Simulation summary

[r²SCAN+rVV10] amorphous SiO2 with a surface OH density of 4.1 nm⁻², gain peak (mostly the symmetric C-H stretch of CH3 bonded to N) in the infrared difference spectrum (after less before, reacting groups only, field normal to the surface, 20 cm-1 line width) of the step O-H* + O-Hf(C5H5)(NMe2)2* → (O)2Hf(C5H5)(NMe2)* + HNMe2 (earlier: HfCp(NMe2)3 binds at O-H and loses NMe2 as HNMe2), cell area 1.5 nm² (remark: not checked against measurements; one small patch, and a learned potential made the glass; the product may have lower forms): increase in infrared intensity per cell (equivalent single line of the same height) = 35 km/mol
[LAK on r²SCAN geometries] a-In–Ga–Zn–O with cation ratio In:Ga:Zn = 2:3:1, In atom (with a share of the trapped electrons; neighbours O at 2.19, 2.21, 2.35 and 2.39 Å; nearest metal Ga at 2.83 Å; 3.14 Å from the defect) at interstitial H (charge -1; as a hydroxyl; nearest metals Ga at 2.5 Å, Ga at 2.6 Å, Ga at 2.6 Å, In at 2.9 Å and In at 2.9 Å) (remark: such values missed their lab check, which had only other elements; a learned potential made the glass; it may ionize in a larger cell; metals trap two of the electrons, and in HSE06 such forms are almost never as stable as charge +1; the sign means little, as η is near 1): C_Q (e²qQ/h) of ¹¹⁵In = -290 MHz, asymmetry parameter of the nuclear quadrupole interaction = 0.98
[rev-vdW-DF2//r²SCAN+rVV10] clean TiN(100), bis(tert-butylimido)bis(dimethylamido)molybdenum adsorbed, 1.78 nm² supercell (remark: not checked against measurements): molecular ΔE_ads (negative for binding) = -3.51 eV
[scalar-relativistic Hartree-Fock] isolated neutral Fe–Xe atom pair, lowest-energy state found, with respect to the isolated atoms (remark: not checked against measurements): interaction potential at an internuclear distance of 2.2 Å = 3.713 eV, interaction potential at an internuclear distance of 2.4 Å = 2.325 eV, interaction potential at an internuclear distance of 2.6 Å = 1.520 eV, interaction potential at an internuclear distance of 2.8 Å = 1.020 eV, interaction potential at an internuclear distance of 3 Å = 0.693 eV, interaction potential at an internuclear distance of 3.25 Å = 0.427 eV